First-principles data

Calculations on BF3 adsorption on the pristine TiN(111) slab with Ti termination (intact molecule, surface coverage 1.08 nm^-2) with rev-vdW-DF2 yield a shortest B-Ti bond length between adsorbate and surface of 2.43 Å.